Computed values

[HSE06+D3] ScSb3Se4Te2 (space group Pm): theoretical direct band gap = 1.105 eV
[HSE06] Al6Ag (space group R-3m): theoretical band-gap energy = 0.00 eV